Crystal & System & Functional & Distance between Mg and F [angstrom] & Distance between Mg and Cl [angstrom] & θ(Cl–Mg–F) [deg] \\
\hline
gaseous MgFCl⁺ & doublet, cation of: chlorofluoromagnesium & ωB97X-D3(BJ) & 1.714 & 2.459 & 179 \\